At the PBE+D3(BJ) level, 2H-WSSe shows an average electron effective mass of 0.47 m_0.

According to PBE, HfO₂(100) surface in Pca2₁ (thickness t = 5.3 Å) has an electron affinity of 3.1 eV. In experiments on HfO2 (phase not stated), the electron affinity is 2.7 eV.

According to PBEsol, a (100) slab of ZnO (thickness ≈ 11 Å, Cu substituted for the outermost Zn) (remark: doubtful: a missing or small moment may come from starting with too little spin, or none) has a DOS near EF (about ±0.2 eV) of 0.286 states/eV per atom.

At the PET-OMat-S (machine-learned potential) level, Al₂NP in R3m shows a bulk modulus of 110 GPa.

According to PET-MAD-S 1.6+D3(BJ) (machine-learned potential), ordered Cd₀.₆Zn₀.₄S₀.₆Se₀.₄ in R3m (remark: without LO-TO splitting) has a top zone-centre optical mode of 333 cm⁻¹.

At the PBEsol level, Co on the Pt site (Co_{Pt}) (site 2 of 2) in PdPt₃Si₄ in Amm2 (8.33% Co-doped) shows a DOS near EF (about ±0.4 eV) of 0.144 states/eV per atom.

According to rev-vdW-DF2, NbSnS2Se2 in Cm has a calculated Eg of 0.0 eV.

At the PBEsol level, Si₂CGe(112̄0) surface in P3m1 (thickness t = 6.8 Å) shows an average nearest-neighbor distance of 1.990 Å, a distance between the top and bottom atomic planes of the slab of 6.762 Å and a smallest interatomic separation of 1.820 Å.